Simulation summary

formula & case & method & remark & result \\
\hline
amorphous oxide with a metal composition of In:Ga:Zn = 2:2:1 & Ga atom (bonded to 4 O at 1.83 to 1.93 Å), defect-free, melt-quenched sample 1 & r2SCAN meta-GGA & such values missed their lab check; a learned potential made the glass & quadrupole interaction constant C_Q of the ⁷¹Ga nucleus 19.8 MHz; EFG tensor asymmetry 0.72 \\
am-Ga₂O₃ & Ga atom (bonded to 5 O; 3.55 Å from the defect) at interstitial H (charge -1; as H on metal; nearest metals Ga at 1.5 Å, Ga at 2.3 Å, Ga at 3.0 Å, Ga at 3.4 Å and Ga at 3.5 Å) & HSE06 on r2SCAN geometries & such values missed their lab check; a learned potential made the glass; usually not the lowest form at this charge; includes a lasting rearrangement of the glass & quadrupole interaction constant C_Q of the ⁷¹Ga nucleus 20.5 MHz \\
am-InGaZnO₄ & Ga atom (neighbours O at 1.89, 1.94, 1.97 and 1.97 Å; H at 1.69 Å; nearest metal In at 3.00 Å; 1.69 Å from the defect) at an O vacancy holding one H (charge +1; as H on metal; the missing O was bonded to 2 In, 1 Ga and 1 Zn; nearest metals Ga at 2.0 Å, In at 2.3 Å, Zn at 2.3 Å, In at 2.4 Å and Zn at 3.3 Å) & r2SCAN meta-GGA & such values missed their lab check; a learned potential made the glass & quadrupole interaction constant C_Q of the ⁷¹Ga nucleus -7.9 MHz; EFG tensor asymmetry 0.71 \\
amorphous In-Ga-Zn oxide (In:Ga:Zn = 1:2:1) & Ga atom (bonded to 4 O; 2.90 Å from the defect) at interstitial H (charge +1; as a hydroxyl; nearest metals In at 2.7 Å, Ga at 2.9 Å, In at 2.9 Å, Ga at 3.2 Å and Ga at 3.3 Å) & HSE06 on r2SCAN geometries & such values missed their lab check; a learned potential made the glass; includes a lasting rearrangement of the glass; the sign means little, as η is near 1 & quadrupole interaction constant C_Q of the ⁷¹Ga nucleus 9.1 MHz \\
amorphous ternary oxide containing indium and gallium in a mole ratio of 1 to 2 & Ga atom (bonded to 4 O; 3.84 Å from the defect) at an O vacancy (charge +2; the missing O was bonded to 1 In and 2 Ga; nearest metals Ga at 2.1 Å, In at 2.1 Å, Ga at 2.2 Å, Ga at 2.6 Å and Ga at 3.4 Å) & LAK on r2SCAN geometries & such values missed their lab check; a learned potential made the glass; includes a lasting rearrangement of the glass & quadrupole interaction constant C_Q of the ⁷¹Ga nucleus 21.5 MHz \\
amorphous In-Ga-Zn oxide (In:Ga:Zn = 3:1:2) & Ga atom (bonded to 4 O; 3.82 Å from the defect) at an O vacancy (charge 0; the missing O was bonded to 1 In and 3 Zn; nearest metals In at 1.7 Å, Zn at 2.0 Å, Zn at 2.3 Å, Zn at 2.5 Å and Zn at 3.4 Å) & LAK on r2SCAN geometries & such values missed their lab check; a learned potential made the glass; it may ionize in a larger cell & quadrupole interaction constant C_Q of the ⁷¹Ga nucleus 15.6 MHz \\
amorphous oxide with a metal composition of In:Ga:Zn = 1:3:2 & Ga atom (bonded to 4 O; 3.50 Å from the defect) at interstitial H (charge -1; as H on metal; nearest metals Zn at 1.6 Å, Ga at 1.8 Å, Zn at 2.8 Å, Zn at 2.9 Å and Ga at 2.9 Å) & r2SCAN meta-GGA & such values missed their lab check; a learned potential made the glass; usually not the lowest form at this charge & quadrupole interaction constant C_Q of the ⁷¹Ga nucleus -9.6 MHz; EFG tensor asymmetry 0.36 \\
amorphous oxide with a metal composition of In:Ga:Zn = 1:1:2 & Ga atom (bonded to 4 O; 3.88 Å from the defect) at an O vacancy holding one H (charge +1; as H on metal; the missing O was bonded to 1 In and 2 Zn; nearest metals Zn at 1.8 Å, In at 2.0 Å, Zn at 2.8 Å, Zn at 2.9 Å and Zn at 3.0 Å) & HSE06 on r2SCAN geometries & such values missed their lab check; a learned potential made the glass & quadrupole interaction constant C_Q of the ⁷¹Ga nucleus 22.6 MHz \\
amorphous oxide with a metal composition of In:Ga:Zn = 4:2:3 & Ga atom (bonded to 5 O; 3.78 Å from the defect) at an O vacancy (charge 0; the missing O was bonded to 2 In and 1 Ga; nearest metals Ga at 1.6 Å, In at 1.8 Å, In at 1.9 Å, In at 3.1 Å and Ga at 3.3 Å) & r2SCAN meta-GGA & such values missed their lab check; a learned potential made the glass & quadrupole interaction constant C_Q of the ⁷¹Ga nucleus -21.1 MHz; EFG tensor asymmetry 0.70 \\
amorphous oxide with a metal composition of In:Ga:Zn = 3:1:1 & Ga atom (bonded to 4 O; 3.86 Å from the defect) at an O vacancy holding one H (charge -1; as H on metal; the missing O was bonded to 3 In and 1 Ga; nearest metals Ga at 1.4 Å, In at 2.0 Å, In at 2.5 Å, In at 3.6 Å and Ga at 3.9 Å) & LAK on r2SCAN geometries & such values missed their lab check; a learned potential made the glass; metals trap two of the electrons, and in HSE06 such forms are almost never as stable as charge +1 & quadrupole interaction constant C_Q of the ⁷¹Ga nucleus 9.3 MHz \\
amorphous oxide with a metal composition of In:Ga:Zn = 1:3:6 & Ga atom (bonded to 4 O at 1.83 to 1.90 Å), defect-free, melt-quenched sample 4 & r2SCAN with semicore states & such values missed their lab check; a learned potential made the glass & quadrupole interaction constant C_Q of the ⁷¹Ga nucleus 19.4 MHz \\
amorphous oxide with a metal composition of In:Ga:Zn = 1:4:1 & Ga atom (bonded to 4 O; 3.34 Å from the defect) at an O vacancy (charge +2; the missing O was bonded to 1 In and 2 Ga; nearest metals Ga at 2.4 Å, In at 2.5 Å, Ga at 2.9 Å, Ga at 2.9 Å and Ga at 3.3 Å) & r2SCAN meta-GGA & such values missed their lab check; a learned potential made the glass; the sign means little, as η is near 1 & quadrupole interaction constant C_Q of the ⁷¹Ga nucleus -18.1 MHz; EFG tensor asymmetry 0.98 \\
amorphous ternary oxide containing gallium and zinc in a mole ratio of 5 to 1 & Ga atom (bonded to 4 O at 1.81 to 1.92 Å), defect-free, melt-quenched sample 2 & r2SCAN meta-GGA & such values missed their lab check; a learned potential made the glass; the sign means little, as η is near 1 & quadrupole interaction constant C_Q of the ⁷¹Ga nucleus 14.4 MHz; EFG tensor asymmetry 0.90 \\
amorphous oxide with a metal composition of In:Ga:Zn = 2:1:1 & Ga atom (bonded to 5 O; 3.72 Å from the defect) at an O vacancy (charge 0; the missing O was bonded to 2 Ga and 1 Zn; nearest metals Ga at 1.4 Å, Ga at 1.5 Å, Zn at 2.1 Å, Ga at 2.8 Å and Ga at 3.7 Å) & LAK on r2SCAN geometries & such values missed their lab check; a learned potential made the glass; the sign means little, as η is near 1 & quadrupole interaction constant C_Q of the ⁷¹Ga nucleus 9.3 MHz \\
amorphous oxide with a metal composition of In:Ga:Zn = 5:1:6 & Ga atom (bonded to 4 O at 1.82 to 1.89 Å), defect-free, melt-quenched sample 4 & r2SCAN meta-GGA & such values missed their lab check; a learned potential made the glass & quadrupole interaction constant C_Q of the ⁷¹Ga nucleus 9.2 MHz; EFG tensor asymmetry 0.47 \\
amorphous oxide with a metal composition of In:Ga:Zn = 2:3:1 & Ga atom (bonded to 5 O; 2.96 Å from the defect) at interstitial H (charge -1; as a hydroxyl; nearest metals Ga at 2.5 Å, In at 2.5 Å, Ga at 2.6 Å, Ga at 3.0 Å and Ga at 3.0 Å) & LAK on r2SCAN geometries & such values missed their lab check; a learned potential made the glass; it may ionize in a larger cell; metals trap two of the electrons, and in HSE06 such forms are almost never as stable as charge +1 & quadrupole interaction constant C_Q of the ⁷¹Ga nucleus 9.3 MHz \\
amorphous ternary oxide containing indium and gallium in a mole ratio of 3 to 1 & Ga atom (bonded to 4 O; 2.39 Å from the defect) at interstitial H (charge -1; as H on metal; nearest metals In at 1.8 Å, In at 2.0 Å, Ga at 2.4 Å, In at 2.9 Å and In at 3.5 Å) & HSE06 on r2SCAN geometries & such values missed their lab check; a learned potential made the glass; usually not the lowest form at this charge; includes a lasting rearrangement of the glass & quadrupole interaction constant C_Q of the ⁷¹Ga nucleus -13.6 MHz \\
amorphous ternary oxide containing gallium and zinc in a mole ratio of 2 to 1 & Ga atom (with a share of the trapped electrons; neighbours O at 1.85, 1.87 and 1.98 Å; nearest metal Ga at 2.60 Å; 1.66 Å from the defect) at an O vacancy (charge 0; the missing O was bonded to 2 Ga and 1 Zn; nearest metals Ga at 1.5 Å, Ga at 1.7 Å, Zn at 2.2 Å, Ga at 3.2 Å and Ga at 3.3 Å) & HSE06 on r2SCAN geometries & such values missed their lab check; a learned potential made the glass & quadrupole interaction constant C_Q of the ⁷¹Ga nucleus 24.4 MHz; EFG tensor asymmetry 0.52 \\
amorphous In-Ga-Zn oxide (In:Ga:Zn = 4:1:1) & Ga atom (bonded to 4 O; to 5 O without the defect; 2.79 Å from the defect) at an O vacancy (charge +2; the missing O was bonded to 2 In and 2 Ga; nearest metals Ga at 2.2 Å, In at 2.3 Å, In at 2.5 Å, Ga at 2.8 Å and Zn at 3.3 Å) & LAK on r2SCAN geometries & such values missed their lab check; a learned potential made the glass; includes a lasting rearrangement of the glass & quadrupole interaction constant C_Q of the ⁷¹Ga nucleus 23.1 MHz \\
amorphous ternary oxide containing indium and gallium in a mole ratio of 1 to 5 & Ga atom (bonded to 4 O; 3.93 Å from the defect) at an O vacancy (charge +2; the missing O was bonded to 3 Ga; nearest metals Ga at 2.0 Å, Ga at 2.2 Å, Ga at 2.3 Å, Ga at 3.2 Å and Ga at 3.9 Å) & LAK on r2SCAN geometries & such values missed their lab check; a learned potential made the glass; the sign means little, as η is near 1 & quadrupole interaction constant C_Q of the ⁷¹Ga nucleus 9.1 MHz \\